TiNb5C4 [C2/m], (100) surface, sites: 2
functional: RPA, on RPBE's structures
adsorption energy of CO in the RPA: -2.29 eV

Li10SiP2S12 [P42mc]
functional: DFT-HSE06
formation energy: -1.1 eV/atom